Q: What does optB88-vdW//rev-vdW-DF2 give for *AlH(CH3)2 + *RuCl4 → *AlH(CH3)2Cl + *RuCl3 on the mixed Al/Ru-terminated RuAl(110) surface (remark: this method puts whole depositions too far uphill)?
A: The Δ<sub>r</sub>E for separately adsorbed species is 0.87 eV.

Task: estimate the HSE06 (partly with r2SCAN force constants) + T-matrix result for W on In's site in zinc-blende InP in F-43m (neutral, 1 unpaired electron) (remark: not checked against measurements; leaves out scattering by the defect's spin or reorientation; from a small supercell, whose images affect the defect strongly).
Answer: first (lowest) phonon-scattering resonance frequency, from phase shifts, whether sharp or broad 3.0 THz

Task: estimate the r²SCAN result for W-site Ca in WC (tungsten monocarbide) in P-6m2, hexagonal (remark: not checked against measurements; may not be converged with the cell's size).
Answer: Ca impurity formation energy, referenced to bulk Ca and bulk W 5.85 eV

Task: estimate the r²SCAN result for a free-standing 1.94 nm diameter [110] nanowire of CoSi<sub>2</sub> (cobalt disilicide) in Fm-3m, cubic (89 atoms per unit cell, composition Co<sub>30</sub>Si<sub>59</sub>) (remark: its moments are unsure; another spin state competes).
Answer: maximum magnetic moment per atomic site 0.00 Bohr magnetons

Q: What does r²SCAN give for a Zn atom (bonded to 4 O; 3.52 Å from the defect) at an O vacancy holding one H (charge +1; as H on metal; the missing O was bonded to 1 Ga and 3 Zn; nearest metals Zn at 1.7 Å, Zn at 2.1 Å, Ga at 2.7 Å, Zn at 2.7 Å and Ga at 3.5 Å) in amorphous oxide with a metal composition of In:Ga:Zn = 1:3:6 (remark: such values missed their lab check; a learned potential made the glass)?
A: The ⁶⁷Zn quadrupole coupling C_Q (eQV_zz/h) is 19.9 MHz and the EFG asymmetry parameter η is 0.79.

Q: What does r²SCAN give for an O atom (bonded to 1 In and 2 Ga; 2.94 Å from the defect) at an O vacancy holding one H (charge -1; as H on metal; the missing O was bonded to 2 Ga and 1 Zn; nearest metals Ga at 1.4 Å, Ga at 2.1 Å, Zn at 2.6 Å, Ga at 2.9 Å and Ga at 3.1 Å) in amorphous In-Ga-Zn oxide (In:Ga:Zn = 1:2:1) (remark: not checked against measurements; a learned potential made the glass; it may ionize in a larger cell; metals trap two of the electrons, and in HSE06 such forms are almost never as stable as charge +1; without the cell's charged background, about 0.2 eV higher per unit of positive charge; with the core hole its sign may differ)?
A: The initial-state O 1s core-level binding energy shift relative to the O average in the defect-free film is -0.29 eV and the ΔE<sub>B</sub>(O 1s, initial state) with respect to the same site in the defect-free cell is -0.28 eV.

Task: estimate the transition-state theory on HSE06-D3(BJ)//r2SCAN+rVV10 with a ωB97M-V cluster correction result for the etch step (*Ge)2(*GeBr)GeBr + H2O(g) → (*Ge)2GeBr(OH) + *GeHBr (H2O breaking the Ge-Ge dimer bond) on Br-terminated Ge(100)-(2×1) (one Br per dimer atom) (1.28 nm² surface cell) (remark: r2SCAN+rVV10 missed its lab check on barriers).
Answer: log10 of the reaction rate per free site in s⁻¹ from the gas phase at 1 Torr and 25 °C -20.7, log10 of the reaction rate per free site in s⁻¹ from the gas phase at 1 Torr and 250 °C -11.0, log10 of the reaction rate per free site in s⁻¹ from the gas phase at 1 Torr and 600 °C -5.7, log10 of the rate constant in s⁻¹ for reaction from the adsorbed state at 25 °C -17.2, log10 of the rate constant in s⁻¹ for reaction from the adsorbed state at 250 °C -4.6 and log10 of the rate constant in s⁻¹ for reaction from the adsorbed state at 600 °C 2.1

Task: estimate the HSE result for Zr-site Ga paired with O-site Cl in m-zirconium oxide (charge -1, spin 1/2, on the O site with 3 Zr at a mean 2.09 Å, about C1 symmetry, nucleus: Zr with 7 O at 2.03 to 2.32 Å, 3.97 Å from the atom with the most spin) (remark: hardly checked against measurements for such a metal; this charge is never the stable one; the orbital term is left out, and may be large; the isotropic part lacks core polarization).
Answer: Zr-91 spin-dipolar hyperfine constant A<sub>dip</sub> (A∥ = A<sub>iso</sub> + 2A_dip) 0.77 MHz

Task: estimate the harmonic transition-state theory on rev-vdW-DF2 result for CH<sub>3</sub>OH* decomposition to CH<sub>2</sub>OH* and H* on the (10-15) face of ruthenium carrying 1.8 acetylacetonate groups per square nanometer (1.69 nm² cell, acac: acetylacetonate) (remark: this method missed its lab check on clean surfaces' barriers).
Answer: log10(k<sub>1</sub>/s⁻¹), forward step, T = 200 °C 5.2, log10(k<sub>1</sub>/s⁻¹), forward step, T = 300 °C 6.5, log10(k<sub>1</sub>/s⁻¹), forward step, T = 400 °C 7.4 and log10 of the reverse rate coefficient in s⁻¹ per surface site at 300 °C, for unit coverages of the reacting species 4.8

Q: What does DD-r2SCAN give for O-site N in anatase titanium(IV) oxide (net spin moment: 1 μB for charge +4, 2 μB for charge +3, metastable defect configuration for charge +4) (remark: it has rearranged away from the named sites; one charge is never the lowest (negative U); one vibration describes it poorly; from an extrapolated curve; such values missed their lab check)?
A: The Huang–Rhys factor on the q = +3 potential energy surface, starting from the q = +4 structure is 98.

Task: estimate the r2SCAN on HSE06 geometries result for B on the N site paired with B-site Al in h-boron nitride in P6<sub>3</sub>/mmc, hexagonal (at the measured lattice, charge +1, spin 1/2, about Cs symmetry, nucleus: N with 3 B at 1.45 Å, 3.13 Å from the atom with the most spin).
Answer: ¹⁴N nuclear quadrupole coupling constant 0.18 MHz and N↑ − N↓ in the atom's Voronoi cell 0.016 electrons

Task: estimate the r²SCAN result for a Ga atom (bonded to 4 O; 2.89 Å from the defect) at interstitial H (charge -1; as a hydroxyl; nearest metals Ga at 2.4 Å, In at 2.6 Å, Ga at 2.7 Å, Ga at 2.9 Å and Ga at 2.9 Å) in amorphous ternary oxide containing indium and gallium in a mole ratio of 1 to 5 (remark: such values missed their lab check; a learned potential made the glass; metals trap two of the electrons, and in HSE06 such forms are almost never as stable as charge +1).
Answer: quadrupole interaction constant C_Q of the ⁷¹Ga nucleus 29.6 MHz and EFG asymmetry parameter η 0.61